- K2Tl2S3 in C2/m: r2SCAN+rVV10 electron effective mass mn* (density of states) 1.2 m_e, Nc at 300 K 3.1e+19 cm^-3, energy of the next conduction band above the lowest one 0.96 eV, hole mass 0.93 m_e, hole density-of-states effective mass 2.6 m_e, effective density of states in the valence band at 300 K 1.1e+20 cm^-3
- Rb2Na2PaSe4 in C2/m: r2SCAN+rVV10 electron effective mass mn* (density of states) 9.9 m_e, Nc at 300 K 7.8e+20 cm^-3, energy offset of the next same-spin conduction band 0.08 eV, hole density-of-states effective mass 25 m_e, effective density of states in the valence band at 300 K 3.1e+21 cm^-3, energy separation to the next valence band of the same spin 1.52 eV
- HoErCBr2 in P3m1: r2SCAN+rVV10 electron effective mass mn* (density of states) 1.5 m_e, Nc at 300 K 4.8e+19 cm^-3, energy of the next conduction band above the lowest one 3.45 eV, hole mass 1.8 m_e, hole density-of-states effective mass 4.6 m_e, effective density of states in the valence band at 300 K 2.4e+20 cm^-3
- C6H5ClN6 in Pc: r2SCAN+rVV10 electron effective mass mn* (density of states) 5.7 m_e, Nc at 300 K 3.4e+20 cm^-3, energy of the next conduction band above the lowest one 0.00 eV, hole mass 1.9 m_e, hole density-of-states effective mass 3.2 m_e, effective density of states in the valence band at 300 K 1.4e+20 cm^-3
- Li4Ca3Sn2N6 in C2/m: r2SCAN electron effective mass mn* (density of states) 0.29 m_e, Nc at 300 K 4e+18 cm^-3, energy of the next conduction band above the lowest one 2.03 eV, hole mass 1.0 m_e, hole density-of-states effective mass 1.9 m_e, effective density of states in the valence band at 300 K 6.3e+19 cm^-3
- Rb3Pr3ZrS8 in R-3m: r2SCAN+rVV10 electron effective mass mn* (density of states) 0.72 m_e, Nc at 300 K 1.5e+19 cm^-3, energy of the next conduction band above the lowest one 0.31 eV, hole mass 0.99 m_e, hole density-of-states effective mass 2.1 m_e, effective density of states in the valence band at 300 K 7.9e+19 cm^-3
- CaScF5 in Immm: r2SCAN electron effective mass mn* (density of states) 12 m_e, Nc at 300 K 1.1e+21 cm^-3, energy of the next conduction band above the lowest one 0.16 eV, hole mass 6.4 m_e, hole density-of-states effective mass 6.7 m_e, effective density of states in the valence band at 300 K 4.3e+20 cm^-3
- NH4FeBP2O8(OH) in P21/c: r2SCAN+U electron effective mass mn* (density of states) 28 m_e, Nc at 300 K 3.7e+21 cm^-3, energy offset of the next same-spin conduction band 0.01 eV, hole mass 5.4 m_e, hole density-of-states effective mass 6.5 m_e, effective density of states in the valence band at 300 K 4.1e+20 cm^-3
- C13H9N5O5Zn in C2/c: r2SCAN+rVV10 electron effective mass mn* (density of states) 7.9 m_e, Nc at 300 K 5.6e+20 cm^-3, energy of the next conduction band above the lowest one 0.03 eV, hole mass 7.9 m_e, hole density-of-states effective mass 8.5 m_e, effective density of states in the valence band at 300 K 6.2e+20 cm^-3
- C16H13BrFN3O2S in P-1: r2SCAN+rVV10 electron effective mass mn* (density of states) 6.2 m_e, Nc at 300 K 3.9e+20 cm^-3, energy of the next conduction band above the lowest one 0.08 eV, hole mass 16 m_e, hole density-of-states effective mass 9.3 m_e, effective density of states in the valence band at 300 K 7.1e+20 cm^-3
- C2H6KN4O4P in Fdd2: r2SCAN+rVV10 electron effective mass mn* (density of states) 17 m_e, Nc at 300 K 1.8e+21 cm^-3, energy of the next conduction band above the lowest one 0.00 eV, hole mass 18 m_e, hole density-of-states effective mass 15 m_e, effective density of states in the valence band at 300 K 1.5e+21 cm^-3
- Pr2Ta3O8Se2 in Pnnm: r2SCAN electron effective mass mn* (density of states) 8.4 m_e, Nc at 300 K 6.1e+20 cm^-3, energy of the next conduction band above the lowest one 0.00 eV, hole mass 47 m_e, hole density-of-states effective mass 17 m_e, effective density of states in the valence band at 300 K 1.8e+21 cm^-3